Calculated properties

Within r2SCAN+D3(BJ), rhombohedral ordered Bi2Te1.5Se1.5 in R-3m (remark: doubtful: the cell and its end members may not have kept one structure) is found to have an E_mix (ref. Bi2Te3 and Bi2Se3, both R-3m) of 10.77 meV atom⁻¹.